Computed values

Formula; Space group; Method; Largest atomic moment [μB]; Magnetisation [T]; Lead of parallel spins over the best other order [meV per magnetic atom]
CoFeO3; R3c, No. 161; r2SCAN+U; 3.89; 0.00; -141